DFT results

| Compound | Symmetry | Functional | Result |
|---|---|---|---|
| cubic Cs₂KVF₆ | Fm3̄m, cubic | r2SCAN+U | bulk modulus 40 GPa |
| hexagonal RbFeF₄ | P6̄2m, hexagonal | r2SCAN+U | computed band gap 3.41 eV |
| Li2Ni3Ge | R-3m | r2SCAN meta-GGA | formation energy -0.22 eV/atom |
| Ac6OsI10 | P-1 | r2SCAN+rVV10 | computed band gap 0.34 eV |
| orthorhombic MoFeB | Pnma, orthorhombic | r2SCAN meta-GGA | largest atomic moment 2.15 μB; magnetisation 0.00 T; size of the spin polarisation at Fermi level 0.0 %; lead of parallel spins over the best other order -56 meV per magnetic atom |
| monoclinic Sr₈Fe₂As₂S₇ | C2/m, monoclinic | r2SCAN+rVV10 | volume 25.5 Å³/atom |
| Ag2P2O7 | C2/m | r2SCAN meta-GGA | density 4.65 g/cm³; energy above competing phases 9 meV/atom; cohesive energy 4.51 eV/atom |
| orthorhombic VMo₃Ni₂B₄ | Pmm2, orthorhombic | r2SCAN meta-GGA | shear modulus 202 GPa; Young's modulus 497 GPa |